Calculated properties

Calculations on Fe₃Ge₂O₈ in #14 (for T = 300 K) with r2SCAN+U yield a phonon frequency at 50% of cumulative κ_lat (grain size 100 nm) of 75 1/cm and a phonon frequency at 90% of cumulative κ_lat (grain size 100 nm) of 170 1/cm.
Calculations on n-type conduction in Ti₆BaO₁₃ in #2 with r2SCAN + SOC (remark: The electrons are so heavy that they may hop rather than move in bands, which the calculation assumes) yield a thermoelectric power at 300 K and a carrier density of 1e+18 cm⁻³ of -732 uV/K, a thermoelectric power at 300 K and a carrier density of 1e+19 cm⁻³ of -534 uV/K, a thermoelectric power at 300 K and a carrier density of 1e+20 cm⁻³ of -336 uV/K and a thermoelectric power at 300 K and a carrier density of 1e+21 cm⁻³ of -141 uV/K.